Calculated properties

| Compound | Symmetry | Theory | Formation enthalpy [eV per atom] |
|---|---|---|---|
| orthorhombic LiTi2N3 | Immm | DFT (r2SCAN) | -1.61 |